First-principles data

crystal; case; theory; remark; base-10 logarithm of the binding constant K at 25 °C
aqueous equilibrium [La(H2O)9]³⁺ + C2H4O7P2⁴⁻ ⇌ [La(C2H4O7P2)(H2O)5]⁻ + 4 H2O; ligand, in any protonation state: 1-hydroxyethane-1,1-diphosphonate; r2SCAN-D4/SMD//B3LYP-D4 with no outer waters; "the same calculation in ωB97M-V/SMD missed its lab check; the method's mean absolute error on like measurements is 8.8 log units"; 27.8